{"compound": "Zn₃As₂", "space_group": "Pn-3m", "method": "LDA", "remark": "doubtful", "DOS near EF (about ±0.2 eV) [states/eV per atom]": 0.174}